Formula; Symmetry; Theory; Result
W3Cr; Fm-3m, no. 225; r2SCAN; "mean Bader basin volume (W) 16.3 Å³; mean Bader basin volume (Cr) 10.8 Å³"
CsCoZrSe3; P21/m; r²SCAN+rVV10; volume 27 Å³/atom
KAgMnI4; I-4, no. 82; r²SCAN+U+rVV10 shifted to the HSE06 gap; "refractive index at long wavelengths 1.97; electronic permittivity 3.86; refractive index at 589 nm 2.04; birefringence at long wavelengths 0.120; birefringence at 589 nm 0.137; Abbe number 19"
Ni5Ga2Sn; I4/mmm; r2SCAN; "absorption of a small sphere in water (400 to 700 nm) 24 μm²/μm³; absorption of a small sphere in water (700 to 1350 nm) 4.7 μm²/μm³"
BaLa2Mg; P4mm, no. 99; r2SCAN; "colour CIELAB (L*) 83; colour CIELAB (a*) 1; colour CIELAB (b*) 2; colour CIELAB (C*) 2"
Ta2VSe2S4; Cm; r²SCAN+rVV10; "hole density of states mass 6.9 m_e; effective density of valence states at 300 K 4.5e+20 per cm³; distance to the next valence band of its spin 0.01 eV"
La3Co7Ni2; R-3m, no. 166; r2SCAN; bulk modulus 104 GPa
TlSbP2S6; P2_1, no. 4; r²SCAN+rVV10; "electron density of states mass 1.8 m_e; effective density of conduction states at 300 K 6.2e+19 per cm³; distance to the next conduction band 0.01 eV; hole mass 1.9 m_e; hole density of states mass 2.6 m_e; effective density of valence states at 300 K 1.1e+20 per cm³"
UCmO4; R-3m, no. 166; HSE06; computed least direct gap 2.87 eV
Ca2H3B5O11; C2, no. 5; r2SCAN; distance to the next valence band 0.15 eV
La5CoZn2; Pbam; r2SCAN; "electrons per atom (filled shells, Zn 3d) 9.9; band centre from the Fermi level (filled shells, Zn 3d) -7.07 eV"
Y4Te3; I-43d; r²SCAN+rVV10; "mean Bader charge (Y) 1.33 e; mean Bader charge (Te) -1.78 e"
Y2Cu3ZnGe4; P-4m2, no. 115; r2SCAN; "colour CIELAB (L*) 78; colour CIELAB (a*) 0.00; colour CIELAB (b*) 1; colour CIELAB (C*) 1"
Ac2BrF5; Immm, no. 71; r2SCAN; volume 20 Å³/atom
In2Ga3As3S3; Pmm2; r²SCAN+rVV10 shifted to the HSE06 gap; "refractive index at 589 nm (along a) 3.13; refractive index at 589 nm (along b) 3.14; refractive index at 589 nm (along c) 3.21"
TiRhIn; P-62m; r2SCAN; "resistivity times mean free path along worst axis 45.5 ×10⁻¹⁶ Ω m²; spin polarisation of current 4 %"